Calculated properties

wurtzite GaN (P63mc), Ca on Ga's site next to P on N's site, net spin 1 μB at charge 0 and 0 μB at charge -1 / HISS (remark: the pair isn't bound at some charges; from an extrapolated curve; such barriers missed their lab check, and real ones can be far lower) / classical h⁺ capture barrier (CCD curve crossing, q_initial = -1) 0.40 eV
beta-Ga2O3 (C2/m), K on Ga's site, on the Ga site with 4 O neighbours at a mean 1.84 Å, net spin 4 μB at charge +2 and 3 μB at charge +1, in a metastable form at charge +1 / DFT (r2SCAN) (remark: the same atoms are lower as another defect; the spin is unsure; one charge would lose its carrier to a band; the host also self-traps holes; from an extrapolated curve; such barriers missed their lab check, and real ones can be far lower) / classical h⁺ capture barrier (CCD curve crossing, q_initial = +1) 0.40 eV / ΔEb for h⁺ capture (Marcus), initial charge state +1 0.40 eV